Simulation summary

According to PBEsol, a neutral missing C atom (next to 6 W) in TaW2C3 (space group #187) (24-atom host supercell, chemical potentials taken from the elemental phases) has a formation energy of 2.22 eV.
At the SevenNet-l3i5 (machine-learned potential) level, a neutral Te-on-Se antisite in Zn3SeTe2 (space group Cmc21) (24-atom cell, from the pure elements) shows a formation energy of 0.48 eV.